First-principles data

| formula | system | method | remark | result | observed |
|---|---|---|---|---|---|
| Zr2Cu/N-terminated diamond(001) interface | - | r2SCAN with HSE06 band edges | this method failed its lab check | electron barrier height 3.91 eV; hole barrier height 1.38 eV | - |
| Pt-for-Ni substitution at the NiSi0.5Ge0.5(10-1)/Si0.5Ge0.5(111) interface | incorporated dose: 1.88x10^14 at/cm2 | HSE06 | an idealized interface; the same calculation in r2SCAN failed its lab check | Schottky barrier height for electrons, φBn 0.44 eV; Schottky barrier height for holes 0.48 eV | - |
| Y3Ge5/H-terminated diamond(111) interface | - | r2SCAN with HSE06 band edges | this method failed its lab check | electron barrier height 4.18 eV; hole barrier height 1.11 eV | - |
| YAg/ZnO(10-10) interface | - | r2SCAN with HSE06 band edges | this method failed its lab check | electron barrier height -0.12 eV; hole barrier height 2.62 eV | - |
| NbS/SiGe(001) interface | - | r2SCAN with HSE06 band edges | this method failed its lab check | electron barrier height 0.43 eV; hole barrier height 0.60 eV | - |
| TiIr3 on AlGaAs2(001) | - | r2SCAN with HSE06 band edges | this method failed its lab check | electron barrier height 0.76 eV; hole barrier height 0.98 eV | - |
| TiGa3/O-terminated diamond(001) interface | - | r2SCAN with HSE06 band edges | this method failed its lab check | electron barrier height 2.79 eV; hole barrier height 2.51 eV | - |
| Pd on CdSe(0001) | - | r2SCAN with HSE06 band edges | this method failed a lab check: a barrier's change between two contacts on one III–V crystal; this method failed a lab check: a barrier's change between two nitrides or other such compounds on Si or Ge | electron barrier height 0.08 eV; hole barrier height 1.33 eV | Pd on CdSe: Schottky barrier for electrons = 0.42 eV (n-type) |
| As substituting for Ge or Si at the C49-TiSi2(010)/Si0.5Ge0.5(001) interface | incorporated dose: 1.62x10^14 at/cm2 | r2SCAN | an idealized interface; this method failed its lab check | Schottky barrier height for electrons, φBn 0.48 eV; Schottky barrier height for holes 0.11 eV | - |
| FePt(001)/MgIn2S4(100) | - | r2SCAN+rVV10 with HSE06 band edges | this method failed a lab check: a barrier's change between two metals on one substrate | electron barrier height 0.39 eV; hole barrier height 2.34 eV | - |
| NbB on Si(001) | - | r2SCAN with HSE06 band edges | this method failed its lab check | electron barrier height 0.39 eV; hole barrier height 0.73 eV | - |
| Ti(0001)/MgTi2O5(001) | - | r2SCAN+rVV10 with HSE06 band edges | this method failed a lab check: a barrier's change between two metals on one substrate | electron barrier height 0.44 eV; hole barrier height 4.01 eV | - |
| NiSi(011)/GaTe(20-1) | - | r2SCAN+rVV10 with HSE06 band edges | this method failed a lab check: a barrier's change between two metals on one substrate | electron barrier height 0.70 eV; hole barrier height 0.95 eV | - |
| CoSi2 on H-terminated diamond(111) | - | r2SCAN with HSE06 band edges | this method failed its lab check | electron barrier height 4.80 eV; hole barrier height 0.50 eV | - |
| VSn2 on SiGe(001) | - | r2SCAN with HSE06 band edges | this method failed its lab check | electron barrier height 0.83 eV; hole barrier height 0.20 eV | - |
| Al2O3(11−20) (corundum structure) with an Au(111) overlayer | - | r2SCAN+rVV10 with HSE06 band edges | - | electron barrier height 3.44 eV | Au on Al2O3 (amorphous): Schottky barrier for electrons = 4.1 eV (ALD film on (100) Si, not crystallized, internal photoemission) |